Calculated properties

Compound	Symmetry	Method	Result
orthorhombic As<sub>3</sub>CuOSm<sub>2</sub>	Pnma	DFT (r2SCAN)	cell volume per atom 20 Å3/atom
orthorhombic NbRu<sub>5</sub>Ti<sub>6</sub>	Immm	DFT (r2SCAN)	volume-normalised absorption cross-section of a small spherical particle in water over 400–700 nm 8.8 μm²/μm³; volume-normalised absorption cross-section of a small spherical particle in water over 700–1350 nm 4.4 μm²/μm³